compound, space group, functional, result
orthorhombic NiYb3, Pnma, r2SCAN, avg. Bader charge (Yb) 0.71 e; avg. Bader charge (Ni) -2.12 e
LaNiGeSi, Cmcm, r2SCAN, interband part of Im ε(ω) at a photon energy of 3 eV 13; interband part of Im ε(ω) at a photon energy of 5 eV 10
orthorhombic Hf2N3Sr, Immm, r2SCAN, 44 component of the elastic stiffness tensor in Voigt notation 117 GPa; 55 component of the elastic stiffness tensor in Voigt notation 39.6 GPa; 66 component of the elastic stiffness tensor in Voigt notation 125 GPa
hexagonal SrY3, P-6m2, r2SCAN, n(Y 4d) per atom summed over filled states 2.0; normalized first moment of the occupied Y 4d projected density of states about EF -0.83 eV
triclinic As2CdGeK, P-1, r²SCAN+rVV10, avg. Bader charge (K) 0.80 e; avg. Bader charge (Cd) 0.43 e; avg. Bader charge (Ge) 0.34 e; avg. Bader charge (As) -0.78 e
La2MgAg, P4/mmm, r2SCAN, formation energy from the elements -0.1 eV atom⁻¹
orthorhombic CoCuNiS4, Imma, r2SCAN, abs(CQ) for Ni 9.66 MHz; highest-frequency Ni NQR line 4.83 MHz; electric field gradient (EFG) Vzz at cobalt nuclei -2.63 ×10²¹ V/m²; EFG asymmetry parameter η at the Co site 0.29; abs(CQ) for Co 26.7 MHz; highest-frequency Co NQR line 5.67 MHz
tetragonal BrCl2Cs2IPb, I4mm, r²SCAN + spin-orbit coupling, VB spin splitting 0.00 meV; α (VB spin splitting) 0.20 eV Å; spin-splitting energy ΔE (CB) 0.00 meV; spin-splitting parameter α of the conduction band 0.13 eV Å